Relaxed structures from a DFT study of C on B's site next to Si on B's site in BN (F-43m)

They can include metastable forms, forms that only their symmetry keeps from distorting, and reference structures, such as a clean host or a free molecule. Many lattices were held, and may come from another functional. Learned potentials proposed many of the starting structures, and made any amorphous part.

A supercell with the defect (46 B, 1 C, 48 N and 1 Si atoms), relaxed in r2SCAN:
96
Lattice="7.2196 -3.6098 3.6098 7.2196 -1.8049 -5.4147 0 9.0245 -1.8049" pbc="T T T"
N 8.09 4.54 -6.318
N 6.332 6.324 -6.288
B 7.232 -1.8 -5.404
B 7.218 1.807 -5.417
B 8.967 3.663 -5.431
B 7.216 5.428 -5.404
B 5.41 7.221 -5.396
N 8.131 -0.905 -4.507
N 6.324 0.901 -4.511
N 9.916 0.872 -4.483
N 8.124 2.713 -4.521
N 6.307 4.513 -4.497
N 9.926 4.51 -4.515
N 4.504 6.316 -4.503
N 11.827 2.781 -4.383
B 9.033 -1.812 -3.61
B 7.225 -0.004 -3.606
B 10.839 -0.018 -3.592
B 5.42 1.797 -3.615
B 9.02 1.808 -3.598
B 12.669 1.804 -3.553
B 3.594 3.615 -3.599
B 7.225 3.61 -3.616
B 10.837 3.638 -3.56
B 5.397 5.43 -3.596
B 9.022 5.421 -3.608
B 3.554 7.206 -3.596
N 2.616 6.403 -2.793
N 8.127 -2.706 -2.701
N 11.734 -2.72 -2.708
N 6.321 -0.907 -2.703
N 9.938 -0.911 -2.7
N 13.533 -0.907 -2.703
N 4.514 0.884 -2.724
N 8.132 0.896 -2.705
N 11.739 0.898 -2.694
N 2.706 2.71 -2.705
N 6.351 2.687 -2.731
N 9.93 2.71 -2.701
N 4.533 4.48 -2.664
N 8.123 4.516 -2.716
N 6.312 6.314 -2.704
B 1.748 3.627 -1.858
B 1.811 7.212 -1.851
B 12.64 -3.605 -1.797
B 7.222 -1.807 -1.803
B 10.829 -1.809 -1.801
B 5.41 -0.019 -1.806
B 9.033 0 -1.798
B 12.633 -0.003 -1.793
B 3.617 1.756 -1.833
B 7.233 1.794 -1.81
B 10.829 1.804 -1.788
B 5.484 3.562 -1.83
B 9.016 3.617 -1.804
B 7.227 5.414 -1.804
C 3.941 5.022 -1.413
N 4.608 2.578 -0.976
N 2.549 4.589 -0.978
N 11.734 -4.496 -0.884
N 9.929 -2.703 -0.907
N 4.504 -0.913 -0.902
N 8.127 -0.909 -0.904
N 11.734 -0.902 -0.89
N 2.71 0.895 -0.905
N 6.331 0.872 -0.91
N 9.931 0.904 -0.894
N 0.904 2.715 -0.908
N 8.104 2.706 -0.927
N 6.347 4.504 -0.895
N 9.919 4.536 -0.927
N 4.534 6.273 -0.871
Si 3.705 3.708 -0.098
B 10.822 -3.607 -0.003
B 5.397 -1.818 -0.016
B 9.022 -1.806 -0.006
B 3.609 -0.018 0.001
B 7.216 -0.011 -0.013
B 5.45 1.748 0.001
B 1.801 1.793 -0.003
B 9.03 1.85 0.007
B 7.233 3.61 -0.001
B 5.485 5.44 0.049
B 3.595 7.209 -0.006
N 8.123 -2.699 0.898
N 2.711 -0.911 0.9
N 6.307 -0.918 0.902
N 4.519 0.889 0.907
N 8.09 0.903 0.875
N 6.317 2.704 0.905
N 8.104 4.536 0.904
B 9.016 -3.611 1.798
B 7.225 -1.799 1.804
B 5.413 -0.012 1.808
B 7.211 1.807 1.803
N 6.351 -2.685 2.729

A supercell with the defect (46 B, 1 C, 48 N and 1 Si atoms), relaxed in HSE06:
96
Lattice="7.2196 -3.6098 3.6098 7.2196 -1.8049 -5.4147 0 9.0245 -1.8049" pbc="T T T"
N 8.09 4.541 -6.318
N 6.332 6.325 -6.287
B 7.231 -1.799 -5.403
B 7.218 1.807 -5.417
B 8.969 3.664 -5.432
B 7.216 5.428 -5.403
B 5.41 7.221 -5.396
N 8.131 -0.905 -4.506
N 6.324 0.902 -4.512
N 9.915 0.871 -4.481
N 8.125 2.713 -4.522
N 6.306 4.513 -4.497
N 9.926 4.51 -4.514
N 4.503 6.317 -4.502
N 11.829 2.783 -4.382
B 9.033 -1.812 -3.61
B 7.225 -0.004 -3.606
B 10.839 -0.019 -3.591
B 5.42 1.798 -3.615
B 9.02 1.808 -3.598
B 12.67 1.804 -3.552
B 3.595 3.616 -3.598
B 7.225 3.61 -3.616
B 10.836 3.639 -3.56
B 5.396 5.429 -3.595
B 9.022 5.421 -3.608
B 3.555 7.208 -3.599
N 2.614 6.405 -2.795
N 8.127 -2.707 -2.701
N 11.734 -2.72 -2.709
N 6.321 -0.907 -2.703
N 9.937 -0.911 -2.699
N 13.533 -0.907 -2.703
N 4.514 0.884 -2.724
N 8.131 0.896 -2.705
N 11.739 0.898 -2.694
N 2.707 2.709 -2.705
N 6.351 2.687 -2.731
N 9.93 2.71 -2.701
N 4.532 4.481 -2.661
N 8.123 4.516 -2.716
N 6.313 6.313 -2.704
B 1.75 3.627 -1.858
B 1.808 7.214 -1.85
B 12.64 -3.605 -1.797
B 7.221 -1.807 -1.803
B 10.829 -1.809 -1.801
B 5.41 -0.019 -1.806
B 9.033 -0.001 -1.798
B 12.633 -0.003 -1.793
B 3.617 1.756 -1.833
B 7.231 1.794 -1.811
B 10.829 1.804 -1.788
B 5.483 3.563 -1.829
B 9.016 3.617 -1.804
B 7.227 5.414 -1.804
C 3.941 5.022 -1.413
N 4.609 2.576 -0.978
N 2.556 4.593 -0.982
N 11.734 -4.495 -0.884
N 9.93 -2.703 -0.907
N 4.503 -0.913 -0.902
N 8.127 -0.91 -0.904
N 11.734 -0.902 -0.89
N 2.71 0.895 -0.905
N 6.331 0.872 -0.91
N 9.93 0.905 -0.894
N 0.906 2.716 -0.909
N 8.103 2.706 -0.928
N 6.346 4.504 -0.895
N 9.919 4.537 -0.927
N 4.532 6.27 -0.872
Si 3.707 3.706 -0.096
B 10.822 -3.606 -0.003
B 5.396 -1.82 -0.015
B 9.022 -1.806 -0.006
B 3.609 -0.017 0.001
B 7.215 -0.012 -0.013
B 5.45 1.748 0.001
B 1.801 1.793 -0.003
B 9.028 1.85 0.005
B 7.233 3.609 0
B 5.484 5.439 0.048
B 3.596 7.208 -0.006
N 8.123 -2.7 0.898
N 2.711 -0.911 0.899
N 6.306 -0.919 0.902
N 4.519 0.888 0.907
N 8.091 0.903 0.874
N 6.317 2.704 0.905
N 8.103 4.536 0.904
B 9.016 -3.611 1.798
B 7.225 -1.798 1.804
B 5.414 -0.012 1.808
B 7.212 1.807 1.803
N 6.351 -2.685 2.729

A supercell with the defect (46 B, 1 C, 48 N and 1 Si atoms), relaxed in PBEsol:
96
Lattice="7.2196 -3.6098 3.6098 7.2196 -1.8049 -5.4147 0 9.0245 -1.8049" pbc="T T T"
N 8.09 4.542 -6.318
N 6.332 6.325 -6.287
B 7.231 -1.8 -5.403
B 7.219 1.807 -5.417
B 8.968 3.664 -5.43
B 7.215 5.428 -5.402
B 5.41 7.222 -5.397
N 8.131 -0.906 -4.506
N 6.325 0.902 -4.512
N 9.912 0.867 -4.478
N 8.126 2.712 -4.522
N 6.307 4.513 -4.497
N 9.927 4.51 -4.515
N 4.504 6.317 -4.503
N 11.83 2.786 -4.379
B 9.032 -1.812 -3.609
B 7.225 -0.004 -3.606
B 10.84 -0.02 -3.59
B 5.42 1.798 -3.615
B 9.019 1.808 -3.598
B 12.67 1.803 -3.552
B 3.596 3.616 -3.6
B 7.226 3.61 -3.616
B 10.836 3.639 -3.56
B 5.396 5.429 -3.597
B 9.023 5.42 -3.608
B 3.558 7.208 -3.598
N 2.62 6.399 -2.789
N 8.128 -2.707 -2.7
N 11.735 -2.72 -2.709
N 6.322 -0.907 -2.703
N 9.937 -0.912 -2.698
N 13.534 -0.907 -2.703
N 4.515 0.884 -2.725
N 8.131 0.896 -2.705
N 11.738 0.898 -2.694
N 2.707 2.71 -2.705
N 6.352 2.687 -2.731
N 9.93 2.71 -2.701
N 4.531 4.482 -2.665
N 8.123 4.516 -2.715
N 6.313 6.314 -2.704
B 1.749 3.626 -1.859
B 12.64 -3.605 -1.797
B 7.221 -1.807 -1.802
B 10.829 -1.809 -1.801
B 5.41 -0.018 -1.806
B 9.032 -0.001 -1.798
B 12.633 -0.003 -1.793
B 3.616 1.756 -1.834
B 7.231 1.793 -1.81
B 10.828 1.804 -1.788
B 5.482 3.565 -1.828
B 9.016 3.616 -1.803
B 7.227 5.413 -1.804
B 1.809 7.213 -1.847
C 3.933 5.034 -1.425
N 4.611 2.574 -0.981
N 2.551 4.595 -0.985
N 11.735 -4.494 -0.884
N 9.93 -2.703 -0.907
N 4.504 -0.912 -0.903
N 8.127 -0.91 -0.904
N 11.735 -0.902 -0.89
N 2.71 0.895 -0.905
N 6.332 0.872 -0.911
N 9.93 0.904 -0.894
N 0.906 2.716 -0.908
N 8.104 2.705 -0.926
N 6.346 4.504 -0.895
N 9.92 4.535 -0.926
N 4.532 6.273 -0.873
Si 3.704 3.704 -0.094
B 10.822 -3.606 -0.003
B 5.396 -1.818 -0.014
B 9.023 -1.807 -0.006
B 3.609 -0.017 0.001
B 7.215 -0.013 -0.013
B 5.45 1.748 0.002
B 1.8 1.793 -0.003
B 9.029 1.846 0.006
B 7.234 3.609 0
B 5.483 5.438 0.046
B 3.597 7.209 -0.007
N 8.123 -2.7 0.898
N 2.711 -0.911 0.9
N 6.307 -0.918 0.902
N 4.519 0.889 0.907
N 8.09 0.903 0.873
N 6.317 2.705 0.904
N 8.104 4.535 0.904
B 9.016 -3.612 1.798
B 7.226 -1.799 1.804
B 5.414 -0.012 1.808
B 7.212 1.807 1.803
N 6.351 -2.684 2.729

A supercell with the defect (46 B, 1 C, 48 N and 1 Si atoms), relaxed in RPBE:
96
Lattice="7.2196 -3.6098 3.6098 7.2196 -1.8049 -5.4147 0 9.0245 -1.8049" pbc="T T T"
N 8.09 4.542 -6.318
N 6.332 6.325 -6.287
B 7.231 -1.8 -5.403
B 7.218 1.807 -5.417
B 8.967 3.664 -5.429
B 7.216 5.428 -5.403
B 5.41 7.221 -5.397
N 8.131 -0.905 -4.506
N 6.325 0.902 -4.512
N 9.913 0.87 -4.48
N 8.125 2.712 -4.521
N 6.307 4.513 -4.497
N 9.927 4.51 -4.515
N 4.504 6.317 -4.503
N 11.83 2.785 -4.38
B 9.033 -1.812 -3.609
B 7.225 -0.004 -3.606
B 10.84 -0.019 -3.591
B 5.42 1.798 -3.615
B 9.02 1.808 -3.598
B 12.67 1.803 -3.552
B 3.596 3.616 -3.6
B 7.225 3.61 -3.616
B 10.835 3.639 -3.561
B 5.397 5.43 -3.598
B 9.023 5.42 -3.608
B 3.557 7.207 -3.597
N 2.622 6.397 -2.788
N 8.128 -2.706 -2.7
N 11.735 -2.72 -2.708
N 6.322 -0.907 -2.703
N 9.937 -0.911 -2.699
N 13.534 -0.907 -2.703
N 4.515 0.884 -2.725
N 8.131 0.896 -2.705
N 11.738 0.898 -2.694
N 2.707 2.709 -2.705
N 6.351 2.687 -2.731
N 9.929 2.71 -2.701
N 4.532 4.482 -2.668
N 8.123 4.516 -2.715
N 6.313 6.314 -2.704
B 1.748 3.625 -1.858
B 12.64 -3.605 -1.797
B 7.222 -1.807 -1.803
B 10.829 -1.809 -1.801
B 5.41 -0.018 -1.806
B 9.033 -0.001 -1.798
B 12.633 -0.003 -1.793
B 3.616 1.756 -1.833
B 7.231 1.793 -1.81
B 10.829 1.804 -1.788
B 5.482 3.565 -1.827
B 9.016 3.616 -1.803
B 7.227 5.414 -1.804
B 1.81 7.212 -1.848
C 3.937 5.03 -1.421
N 4.61 2.574 -0.98
N 2.547 4.593 -0.983
N 11.734 -4.494 -0.884
N 9.93 -2.703 -0.907
N 4.504 -0.912 -0.903
N 8.128 -0.91 -0.904
N 11.734 -0.902 -0.89
N 2.71 0.895 -0.905
N 6.332 0.872 -0.911
N 9.93 0.904 -0.894
N 0.906 2.715 -0.908
N 8.104 2.705 -0.926
N 6.346 4.505 -0.895
N 9.92 4.535 -0.926
N 4.533 6.277 -0.873
Si 3.705 3.706 -0.096
B 10.822 -3.607 -0.003
B 5.397 -1.817 -0.015
B 9.023 -1.807 -0.006
B 3.609 -0.017 0.001
B 7.215 -0.012 -0.013
B 5.45 1.748 0.002
B 1.8 1.793 -0.003
B 9.03 1.847 0.007
B 7.234 3.609 0
B 5.482 5.438 0.046
B 3.596 7.21 -0.006
N 8.123 -2.7 0.898
N 2.711 -0.911 0.9
N 6.307 -0.918 0.901
N 4.519 0.889 0.907
N 8.09 0.903 0.873
N 6.316 2.705 0.904
N 8.104 4.535 0.904
B 9.016 -3.612 1.798
B 7.225 -1.799 1.804
B 5.414 -0.012 1.808
B 7.212 1.807 1.803
N 6.351 -2.685 2.729
